The (010) facet of monoclinic Y4N2Te3 in C2/m (slab thickness = 6.1 Å) was studied in r2SCAN, where its mean NN distance equals 2.452 Å, its height difference between the highest and lowest nuclei in the film equals 4.636 Å and its closest atom–atom distance equals 2.069 Å.